Simulation summary

Q: What does TASK on r²SCAN geometries give for ZnTe (F-43m) with Ga on 3.12% of the Zn sites (5.6×10²⁰ cm⁻³) (periodic array of neutral dopants, at the undoped r2SCAN+rVV10 lattice, no spin-orbit coupling) (remark: not checked against measurements)?
A: The computed mean energy of the minority-spin Ga s level in the gap (above the valence band edge) is 2.45 eV, the computed bottom of the minority-spin Ga s level in the gap (above the valence band edge) is 2.15 eV, the computed top of the minority-spin Ga s level in the gap (above the valence band edge) is 2.54 eV, the filling of the minority-spin Ga s level in the gap is 0.0 % and the share on Ga of the minority-spin Ga s level in the gap is 34 %.